* ligand detachment from adsorbed Ir(cyclo[C(CHCH3)CHCHCHCH])(cod) to form Ir(cod)* and cyclo[C(CHCH3)CHCHCHCH]* on Ir(211), cod: 1,5-cyclooctadiene: harmonic transition-state theory on rev-vdW-DF2 (remark: this method missed its lab check on barriers; the barrier may be far too high, as the path may not begin at the reactant's lowest pose) log10(k_f/s⁻¹) at 200 °C 6.0, log10(k_f/s⁻¹) at 300 °C 7.1, log10(k_f/s⁻¹) at 400 °C 7.9, log10 of the reverse reaction rate per site in s⁻¹ at unit coverages and 300 °C -4.5